- amorphous InGaZnO4 of low density (5.53 g/cm³), In atom (neighbours O at 2.05, 2.09, 2.13, 2.16 and 2.26 Å; nearest metal Ga at 3.25 Å; 4.47 Å from the defect) at an O vacancy (charge +1; the missing O was bonded to 2 In and 1 Ga; nearest metals Ga at 1.9 Å, In at 1.9 Å, In at 2.5 Å, Zn at 3.2 Å and In at 3.5 Å): LAK on r2SCAN geometries (remark: not checked against measurements; a learned potential made the glass; the isotropic part lacks core polarization; this form is never the stable one in HSE06) isotropic hyperfine parameter a for In-115 69.0 MHz, smallest-magnitude eigenvalue of the In-115 hyperfine matrix 65.7 MHz, ¹¹⁵In HFCC (intermediate-magnitude principal component) 66.0 MHz, principal value of A(¹¹⁵In) with the largest magnitude 75.3 MHz